Calculated properties

EV93 run on zinc germanium diphosphide in Pmn21, No. 31 finished: absorption edge at α = 10 μm⁻¹ = 1.938 eV, 589 nm reflectivity = 37.02 %, index of refraction n for 589 nm light = 4.006, k at 589 nm = 0.619, index of refraction n for 193 nm light = 1.573, k at 193 nm = 2.603 [measured: ZnGeP2 (chalcopyrite, I-42d): refractive index 3.09]
DD-PBE0 run on ordered In0.5Al0.5Cl3 in C2, No. 5, under uniaxial strain of +1.5% in the [100] direction, other dimensions fixed finished: absorption edge at α = 10 μm⁻¹ = 6.877 eV, 589 nm reflectivity = 7.170 %, index of refraction n for 589 nm light = 1.731, k at 589 nm = 0.000, index of refraction n for 193 nm light = 2.032, k at 193 nm = 0.000
r2SCAN meta-GGA run on potassium metaniobate in Pm-3m, No. 221 finished: absorption edge at α = 10 μm⁻¹ = 2.811 eV, 589 nm reflectivity = 20.14 %, index of refraction n for 589 nm light = 2.629, k at 589 nm = 0.000, index of refraction n for 193 nm light = 1.432 [measured: KNbO3 (Amm2): refractive index 2.3]
HSE06 hybrid DFT run on Rb2LiAlH6 in Fm-3m, No. 225 finished: absorption edge at α = 10 μm⁻¹ = 5.868 eV, 589 nm reflectivity = 8.750 %, index of refraction n for 589 nm light = 1.840, k at 589 nm = 0.000, index of refraction n for 193 nm light = 2.658, k at 193 nm = 1.169
RS-DDH run on M'-LuTaO4 in P2/c, +1.5% biaxial strain in the (010) plane finished: absorption edge at α = 10 μm⁻¹ = 6.502 eV, 589 nm reflectivity = 11.94 %, index of refraction n for 589 nm light = 2.056, k at 589 nm = 0.000, index of refraction n for 193 nm light = 2.828, k at 193 nm = 0.077
evGW@r2SCAN run on rhombohedral S in R-3, -2.25% biaxial strain in the (11-20) plane finished: absorption edge at α = 10 μm⁻¹ = 5.306 eV, 589 nm reflectivity = 15.08 %, index of refraction n for 589 nm light = 2.270, k at 589 nm = 0.000, index of refraction n for 193 nm light = 2.820, k at 193 nm = 1.419 [measured: unstrained S (Fddd): refractive index 2.038 (native sulphur)]
HSE06 hybrid DFT run on Fr2PdF6 in Fm-3m, No. 225 finished: absorption edge at α = 10 μm⁻¹ = 5.907 eV, 589 nm reflectivity = 4.956 %, index of refraction n for 589 nm light = 1.573, k at 589 nm = 0.000, index of refraction n for 193 nm light = 1.587, k at 193 nm = 0.873
TASK run on Ba2Li2STeF2 in P4mm, No. 99 finished: absorption edge at α = 10 μm⁻¹ = 5.287 eV, 589 nm reflectivity = 9.968 %, index of refraction n for 589 nm light = 1.923, k at 589 nm = 0.000, index of refraction n for 193 nm light = 2.527, k at 193 nm = 1.387
HSE06 hybrid DFT run on Ca2ZrPbO6 in P21/c, No. 14, at the lattice parameters of Sr2ZrPbO6 finished: absorption edge at α = 10 μm⁻¹ = 3.852 eV, 589 nm reflectivity = 13.46 %, index of refraction n for 589 nm light = 2.159, k at 589 nm = 0.000, index of refraction n for 193 nm light = 2.591, k at 193 nm = 0.378
r2SCAN meta-GGA run on K6OSe2 in P-3m1, No. 164, +3% shear deformation between [1-100] and [0001] finished: absorption edge at α = 10 μm⁻¹ = 3.240 eV, 589 nm reflectivity = 12.38 %, index of refraction n for 589 nm light = 2.085, k at 589 nm = 0.011, index of refraction n for 193 nm light = 1.365, k at 193 nm = 1.524
HSE06 hybrid DFT run on MgSnSe2 in P4/nmm, No. 129 (remark: doubtful) finished: absorption edge at α = 10 μm⁻¹ = 1.038 eV, k at 589 nm = 2.227
r2SCAN meta-GGA run on Y2ZnSnO6 in C2/m, No. 12, under 7.5 GPa pressure finished: absorption edge at α = 10 μm⁻¹ = 5.322 eV, 589 nm reflectivity = 12.08 %, index of refraction n for 589 nm light = 2.065, k at 589 nm = 0.000, index of refraction n for 193 nm light = 2.792, k at 193 nm = 0.746